Calculations on an isolated slab with 6 metal-atom layers built from bulk ferroelectric Pca21 ZrO2 in the (001) orientation (P along [001], 1×2 supercell, 2 each of OH⁻ on the (+) polar surface and H⁺ on the (−) polar surface, Zr-site doping with 2 Dy plus 1 O vacancy per 53 Å² supercell, Dy in cation layer 1 counted from the (+) surface) with r²SCAN on r²SCAN+rVV10 geometries (remark: the same calculation in r2SCAN+rVV10 missed its lab check; includes a lasting rearrangement of the host; the doped film is only metastable with the dopants in the middle; includes a rearrangement of a face with the dopants in the middle) yield an energy change on moving Dy from the film's middle to the site, negative if favorable of -0.113 eV per Dy.